Calculated properties

formula & symmetry & system & method & remark & result \\
\hline
Zr3S & P1 & - & r²SCAN & - & near-Fermi-level density of states (DOS, window half-width ≈ 0.4 eV) 0.735 states/eV per atom \\
La2Al2Se & R-3m & - & SevenNet-0 (machine-learned potential) & - & cell volume per atom 27.1 A^3/atom \\
Mo2WSe2Te4 & P-6m2 & H_i (q = 0), supercell size: 36 atoms & GGA-PBEsol & doubtful & M_tot per cell 0.000 μB; largest local spin magnetic moment μ_spin 0.000 μB \\
ordered W0.5Mo0.5Al5 & P312 & Zn_Al (site 1 of 5), substitution level 1/30 & GGA-PBEsol & - & near-Fermi-level density of states (DOS, window half-width ≈ 0.4 eV) 0.208 states/eV per atom \\